Task: estimate the DFT (r2SCAN) result for a Si dangling bond (backed by two O and one Si) near the interface of SiO2 on Si(110) (1.4 Å into the amorphous SiO2 from interface 1, total charge 0, reaction: Si• + H2O → Si-OH + H) (remark: one path at one site in one model; the released atom ends up bonded, not free; an end point may not be fully relaxed; not checked against measurements).
Answer: energy of the final state with respect to the neutral dangling bond plus free H$_2$O -0.92 eV

Task: estimate the DFT (r2SCAN) result for the •Si≡Si3 defect near the HfSiO$_4$/Si(001) interface (0.6 Å into the Si from interface 1, the upper (001) face of Si against HfSiO4, total charge 0, reaction: Si• + H2O → Si-OH + H) (remark: one path at one site in one model; the released atom ends up bonded, not free; an end point may not be fully relaxed; the path dips below its end; the products have a lower arrangement; not checked against measurements).
Answer: energy of the final state with respect to the neutral dangling bond plus free H$_2$O -0.05 eV

Task: estimate the DFT (r2SCAN) result for a Si₂Ge-back-bonded Ge dangling bond near the interface of SiO$_2$ with strain-free Si$_{0.5}$Ge$_{0.5}$(001) (0.9 Å into the Si0.5Ge0.5 from interface 1, total charge 0, reaction: Ge• + H2O → Ge-OH + H) (remark: one path at one site in one model; the released atom ends up bonded, not free; the products have a lower arrangement; not checked against measurements).
Answer: energy of the final state with respect to the neutral dangling bond plus free H$_2$O 0.34 eV

Task: estimate the hybrid DFT (HSE06) result for the •Ge≡Ge3 defect near the GeO$_2$/Ge(001) interface (1.5 Å into the Ge from interface 2, total charge 0, reaction: Ge• + H2O → Ge-OH + H) (remark: one path at one site in one model; the released atom ends up bonded, not free; an end point may not be fully relaxed; the path dips below its end; not checked against measurements).
Answer: energy of the final state with respect to the neutral dangling bond plus free H$_2$O 1.23 eV